Within r2SCAN meta-GGA, the (10-14) surface of NiCu5Be7 (R3m, No. 160) (spin-paired calculation) is found to have a γ_surf of 2.29 J m⁻².
The (111) surface of CsI2Cl5 (P-1, No. 2) was studied in r2SCAN+rVV10, where its γ_surf equals 0.15 J m⁻².
The (110) surface of Zr3Cu2AlN (Fd-3m, No. 227) was studied in DFT (PBEsol), where its γ_surf equals 2.12 J m⁻².
Within r2SCAN meta-GGA, the (210) surface of Zr2N (P42/mnm) is found to have a γ_surf of 2.03 J m⁻².
The (10-10) surface of CaScAsF2 (P63mc, No. 186) was studied in r2SCAN meta-GGA, where its γ_surf equals 0.76 J m⁻².
Within r2SCAN meta-GGA, the (10-11) surface of TiV2N3 (R-3m, No. 166) is found to have a γ_surf of 1.95 J m⁻².
The (001) surface of boron arsenide (BAs) (P42/mnm, No. 136) was studied in r2SCAN meta-GGA, where its γ_surf equals 1.13 J m⁻².
Within r2SCAN meta-GGA, the (110) surface of weberite-type La3TaO7 (Cmcm) is found to have a γ_surf of 1.01 J m⁻².
The (0001) surface of Si19As4 (P3m1) was studied in r2SCAN meta-GGA (remark: may be polar), where its γ_surf equals 1.34 J m⁻².
Within r2SCAN meta-GGA, the (01-12) surface of AlGe2Si2As (P3m1, No. 156) (remark: may be polar) is found to have a γ_surf of 1.30 J m⁻².
Within DFT (PBEsol), the (10-14) surface of Zr2NbC3 (P63/mmc, No. 194) is found to have a γ_surf of 2.54 J m⁻².
Within DFT (PBEsol), the (211) surface of BeAl3 (Pm-3m, No. 221) is found to have a γ_surf of 1.13 J m⁻².
Within r2SCAN meta-GGA, the (100) surface of tungsten trioxide (WO3) (C2, No. 5) is found to have a γ_surf of 0.51 J m⁻².
The (10-14) surface of ZrTi3Ta16N24 (P312) was studied in r2SCAN meta-GGA, where its γ_surf equals 2.30 J m⁻².
The (001) surface of Mg6Rh3Sn (P4/mmm, No. 123) was studied in DFT (PBEsol), where its γ_surf equals 0.59 J m⁻².
Within r2SCAN meta-GGA, the (011) surface of strontium gallate (SrGa2O4) (Pnma, No. 62) is found to have a γ_surf of 1.15 J m⁻².